Formula, Case, Method, Remark, Thermodynamic energy threshold E_thr at 0 K [eV]
gas-phase dissociative ionization e⁻ + Fe(CO)3(CNMe) → Fe(CO)2(CNMe) + CO⁺ + 2 e⁻, CNMe: methyl isocyanide, ωB97M-V//ωB97X-D3(BJ), not checked against measurements; the double hybrid and the other functionals disagree; a ground state's spin is unsure, 15.53
gas-phase dissociative ionization e⁻ + acnac → CH3C(O)CHC(CH3)NCH2⁺ + H + 2 e⁻, parent molecule: the neutral radical of the 4-methylamino-3-penten-2-onato ligand, ωB97M-V//ωB97X-D3(BJ), not checked against measurements, 9.97
gas-phase dissociative ionization e⁻ + InMe(NEtMe) → InMe + NEtMe⁺ (rearranged) + 2 e⁻, -, B2GP-PLYP-D3(BJ)//ωB97X-D3(BJ), not checked against measurements, 6.24
electron-impact ion-pair formation from gas-phase IrOF giving IrO⁺ and F⁻, -, CCSD(T)//ωB97X-D3(BJ), not checked against measurements; some of this molecule's thresholds have a large triples correction, 11.44